Within HSE06, the calcium zinc cobalt fluoride CaZnCoF6 (space group P-31c) is found to have an ε_inf of 2.17, a refraction index of 1.47, a birefringence δ of 0.036, a sub-bandgap reflectance of 0.036 and an electronic polarizability α_e of 7.83 Å³ per formula unit.
Hole carriers in yttrium indium hafnium selenide Y3In3HfSe8 (space group R-3m) was studied in r2SCAN with spin–orbit coupling (remark: The undoped crystal's own electrons and holes change the coefficient by 10 μV/K or more up to 10¹⁸ per cm³ at 600 K and up to 10¹⁹ at 900 K, and the second set's often at heavier doping and lower temperature too. Those values hang on the gap, and on giving electrons and holes the same relaxation time. r2SCAN usually makes a gap too narrow. HSE06 gives these bands a gap of 0.60 eV), where its Seebeck coefficient α for a doping density of 1e+18/cm³ at 600 K equals 228 μV/K, its Seebeck coefficient α for a doping density of 1e+19/cm³ at 600 K equals 224 μV/K and its Seebeck coefficient α for a doping density of 1e+20/cm³ at 600 K equals 82 μV/K.
the barium gallium tin selenide Ba4Ga4SnSe12 (space group P-42_1c) was studied in r2SCAN+rVV10, where its square root of the per-axis mean-square displacement (MSD) of Ba at 298 K equals 0.124 Å, its square root of the per-axis mean-square displacement (MSD) of Ga at 298 K equals 0.110 Å, its square root of the per-axis mean-square displacement (MSD) of Sn at 298 K equals 0.111 Å and its square root of the per-axis mean-square displacement (MSD) of Se at 298 K equals 0.119 Å.
CrInO6Sb (space group P4_2nm) (temp. 600 K) was studied in r2SCAN+U, where its wavenumber below which vibrational modes carry 50% of the heat current equals 79 cm^-1 and its wavenumber below which vibrational modes carry 90% of the heat current equals 194 cm^-1.
Conduction electrons in Cu2Se2SiTe2Zn (space group Fmm2) was studied in HSE06 with spin–orbit coupling, where its Seebeck coefficient α for a doping density of 1e+18/cm³ at room temperature equals -320 μV/K, its Seebeck coefficient α for a doping density of 1e+19/cm³ at room temperature equals -146 μV/K and its Seebeck coefficient α for a doping density of 1e+20/cm³ at room temperature equals -52 μV/K.
Ag2SSe3Y2 (space group Cm) (temp. 300 K) was studied in r²SCAN, where its wavenumber below which modes carry 50% of the heat in a polycrystal with 100 nm grains equals 44 cm^-1 and its wavenumber below which modes carry 90% of the heat in a polycrystal with 100 nm grains equals 143 cm^-1.
the cesium lanthanum cadmium telluride CsLaCdTe3 (space group Cmcm) (temp. 300 K) was studied in r2SCAN+rVV10, where its wavenumber below which vibrational modes carry 50% of the heat current equals 29 cm^-1 and its wavenumber below which vibrational modes carry 90% of the heat current equals 83 cm^-1.
Within r²SCAN, the magnesium cadmium telluride MgCd3Te4 (space group P-43m) is found to have a slope of E_g(T) at room temperature of -0.44 meV/K, a zero-point renormalization of the band gap of -59 meV, a band-gap renormalisation ΔE_g at room temperature of -162 meV, a thermal shift of the energy gap on going from 0 to 300 K of -103 meV and an average high-frequency dielectric constant ε_∞ of 6.70.